Simulation summary

| formula | symmetry | system | theory | remark | work function Φ [eV] |
|---|---|---|---|---|---|
| HfZrMoZn | P4mm | (110) surface plane, 11.9 Å thick | HSE06 hybrid DFT | - | 4.30 |
| Pd2AuBi | - | (110)-cut slab, roughly 9 Å in thickness, outermost Au sites occupied by Ag | HSE06 hybrid DFT | - | 4.49 |
| DyNi2Si2 | I4/mmm | (100) surface plane, 3.9 Å thick | r2SCAN meta-GGA | doubtful: the cell isn't fully relaxed | 4.16 |
| Fe2PtAl3 | P4/mmm | (101) surface, 11.0 Å film | DFT-LDA | - | 3.88 |
| FeCuO | P4/nmm | 2D sheet, 2-layer-thick film | optB86b-vdW | not the ground state | 4.82 |
| SrAu2Ag2 | I4/mmm | (100) surface plane, 6.2 Å thick | vdW-DF3-opt2 | - | 3.88 |
| Ta6Ru5Rh | - | (100)-cut slab, film thickness ca. 12 Å, Miller indices {110} in the underlying tetragonal lattice, Mn substitution at the outermost Ru positions | HSE06 hybrid DFT | doubtful | 4.35 |
| MgIr4 | I4/m | (110) surface plane, 17.2 Å thick | OFR2 | - | 5.09 |